{"formula": "GaB5P6", "sg": "P31m", "xc": "r2SCAN", "electron band mass [m_e]": 0.30}
{"formula": "Ga4NAs2Sb", "sg": "I-4", "xc": "HSE06", "theoretical smallest valence-to-conduction band gap at the same k-point [eV]": 0.396, "hole effective mass (harmonic mean over directions) [m_e]": 0.132}